aminated monoclinic HfO2(001) with 3.8 nm⁻² of bridging NH2 and 3.8 nm⁻² of bridging OH, etch step *Hf + *OH + HCl(g) + H2O(g) → *Hf-Cl + H2O(g) + H2O(g) (HCl turning OH into H2O, with H2O as the proton's relay), in-plane supercell area: 1.06 nm2 / r2SCAN+rVV10 (remark: not checked against measurements; a barrierless path may exist; the surface is metastable, as it has a lower form) / activation barrier (from the adsorbed state) 0.01 eV / transition-state energy (relative to the separated reactants) -0.87 eV
hydroxylated m-ZrO2(-111) surface (4.5 bridging OH/nm²), reaction O-H* + MoOCl4 → O-MoOCl3* + HCl, 1.33 nm² periodic slab model / ωB97M-V//r2SCAN+rVV10 (remark: r2SCAN+rVV10 missed its lab check on barriers; a lower path may exist; includes a rearrangement of the surface) / activation barrier (from the adsorbed state) 0.63 eV
TiN(100) (clean surface), reaction Ru(EtCp)2 → C14H17Ru* + H* (by C-H scission, on the surface's metal atoms; Ru(EtCp)2 = bis(ethylcyclopentadienyl)ruthenium) at a full inhibitor layer of pivalic acid (bound by tBuCOOH → C5H9O2* + ½ H2; 3.9 per nm²), 1.78 nm² periodic slab model / rev-vdW-DF2//r2SCAN+rVV10 (remark: not checked against measurements; from a constrained structure, not a true saddle; its electronic state is in doubt; the reference layer relaxed to a lower form) / activation barrier (from the adsorbed state) 3.23 eV
amorphous Al2O3 with 7.2 OH per nm², carrying the product of MoCl5 → MoCl4* + Cl* (with one of the surface's O pulled off it and onto the Mo in the product's settled form, so that the unit has no bond to the surface), reaction MoOCl4* + H2 → MoHCl4(OH)*, 1.11 nm² periodic slab model / optB88-vdW//r2SCAN+rVV10 (remark: not checked against measurements; one patch of a glass that a learned potential made; the precursor's own reaction is doubtful; the slab has a lower form) / activation barrier (from the adsorbed state) 2.02 eV / transition-state energy (relative to the separated reactants) 1.94 eV / reaction energy (from the separated reactants to the adsorbed products, with the surface annealed) 1.04 eV
Ge(001)-(2×1) with all other surface sites capped by H, reaction BH3(g) → BH2* + H* (dissociative adsorption) at the two atoms of one dimer (bare Ge and bare Ge), 2.56 nm² simulation cell / HSE06-D3(BJ)//r2SCAN+rVV10 (remark: r2SCAN+rVV10 missed its lab check on barriers) / activation barrier (from the adsorbed state) 0.09 eV / transition-state energy (relative to the separated reactants) -1.46 eV
amorphous Ta2O5 with 4.7 OH/nm², reaction O-Hf(NEtMe)3* + H2O → O-Hf(NEtMe)2(OH)* + HNEtMe (co-reactant's ligand exchange; following O-H* + Hf(NEtMe)4 → O-Hf(NEtMe)3* + HNEtMe; the grafted Hf is bonded to one O and one OH of the surface), 1.27 nm² simulation cell / RPBE//r2SCAN+rVV10 (remark: r2SCAN+rVV10 missed its lab check on barriers; a barrierless path may exist; a higher saddle may lie on the way; one patch of a glass that a learned potential made) / activation barrier (from the adsorbed state) 0.55 eV / transition-state energy (relative to the separated reactants) 0.12 eV / reverse barrier (from the adsorbed products) 1.05 eV / overall barrier (largest rise from any state to a later one, desorption included) 0.55 eV
(0001) surface of β-Si3N4 covered by 6.0 NH2 and 6.0 NH per nm², reaction N-H* + N-Si(SiCl3)Cl2* → (N)2Si(SiCl3)Cl* + HCl (later ligand exchange; following N-H* + Si2Cl6 → N-Si(SiCl3)Cl2* + HCl; the grafted Si is bonded to one NH of the surface; SiCl3 = trichlorosilyl), 1.50 nm² simulation cell / RPBE//r2SCAN+rVV10 (remark: r2SCAN+rVV10 missed its lab check on barriers; may be largely strain; the saddle may be that of another motion) / activation barrier 1.51 eV
Si(100)-(2×1) with two H per dimer, one on each dimer atom, reaction Si-H* + Mo(MeCp)(CO)2(NO) → Si-Mo(CO)2(NO)* + MeCpH (Mo(MeCp)(CO)2(NO) = dicarbonyl(methylcyclopentadienyl)(nitrosyl)molybdenum), 1.18 nm² periodic slab model / rev-vdW-DF2//r2SCAN+rVV10 (remark: r2SCAN+rVV10 missed its lab check on barriers) / activation barrier (from the adsorbed state) 2.03 eV / transition-state energy (relative to the separated reactants) 1.50 eV
OH-terminated α-cristobalite SiO2(101) with 4.9 OH nm⁻² as single silanols, reaction O-H* + Si2H6 → O-SiH2(SiH3)* + H2 (first ligand exchange), computational cell spanning 1.63 nm^2 / HSE06-D3(BJ)//r2SCAN+rVV10 with a ωB97M-V cluster correction (remark: r2SCAN+rVV10 missed its lab check on barriers) / activation barrier (from the adsorbed state) 1.78 eV / transition-state energy (relative to the separated reactants) 1.36 eV / reverse barrier (from the adsorbed products) 2.44 eV / overall barrier (largest rise from any state to a later one, desorption included) 1.78 eV
uncovered Cu(100) surface, etch step CHF3(g) → CHF2 (on 1 Cu) + F (on 3 Cu) (CHF3 breaking its C-F bond), in-plane supercell area: 1.01 nm2 / RPBE//r2SCAN+rVV10 (remark: not checked against measurements) / activation barrier (from the adsorbed state) 1.69 eV / transition-state energy (relative to the separated reactants) 1.89 eV / reverse barrier 0.97 eV / overall barrier (largest rise from any state to a later one) 1.89 eV
Rh(111) with 9.1×10¹⁴ cm⁻² F adsorbed on the terrace, etch step *RhF + *F → RhF2(g) (the Rh is an adatom, and takes F from the terrace), in-plane supercell area: 0.99 nm2 / RPBE//r2SCAN+rVV10 (remark: not checked against measurements; another form of the site takes a further ligand with no barrier; its electronic state is in doubt; r2SCAN+rVV10's magnetism here may be an artefact) / activation barrier -0.03 eV / reverse barrier (from the adsorbed products) 0.75 eV
H-covered Si0.5Ge0.5(001)-2×1, reaction H* + H* → H2(g) (recombinative desorption) at neighbouring atoms of two dimers in one row (Si-H and Si-H), 2.46 nm² simulation cell / r2SCAN+rVV10 (remark: this method missed its lab check on barriers; one random arrangement of the alloy) / activation barrier 2.36 eV / reverse barrier (from the adsorbed products) 0.06 eV / overall barrier (largest rise from any state to a later one, desorption included) 2.36 eV
bare W(110), reaction C4H9* + H2O → C4H10 + OH* at a full inhibitor layer of butanethiol (bound by BuSH → C4H9* + S* + ½ H2; 2.7 per nm²), 1.48 nm² cell / rev-vdW-DF2//r2SCAN+rVV10 (remark: r2SCAN+rVV10 missed its lab check on layers' densities and losses; includes a rearrangement of the surface) / activation barrier (from the adsorbed state) 0.84 eV
ZrF4(100) in the β phase, ligand transfer F* + Si(CH3)3(NMe2) → NMe2* + SiF(CH3)3, which hands NMe2 to a top Zr atom (originally bonded to 6 F), in-plane supercell area: 1.54 nm2 / RPBE//r2SCAN+rVV10 (remark: r2SCAN+rVV10 missed its lab check on barriers; a lower path may exist) / activation barrier (from the adsorbed state) 1.18 eV / transition-state energy (relative to the separated reactants) 1.49 eV / reverse barrier (from the adsorbed products) 0.88 eV / overall barrier (largest rise from any state to a later one, desorption included) 1.49 eV
uncovered (10-10) face of ZnO in the wurtzite structure, reaction WF6 → WF5* + F* (dissociative adsorption), 1.34 nm² simulation cell / RPBE//r2SCAN+rVV10 (remark: r2SCAN+rVV10 missed its lab check on barriers) / activation barrier (from the adsorbed state) 0.03 eV / transition-state energy (relative to the separated reactants) -0.42 eV / reverse barrier 0.30 eV
hydrogenated amorphous silicon carbide (SiC:H) with 42% H (modelled as Si40C44H60), reaction Si-Si + HCl → Si-Cl + H-Si of one molecule with one Si-Si bond, at the bond with the lowest transition state found / r2SCAN+rVV10 (remark: barely checked against measurements; the glass is a bond-switching model; probably about 0.2 eV too low, to judge by coupled cluster on molecules) / activation barrier (from the molecule's lowest state beside the bond) 0.58 eV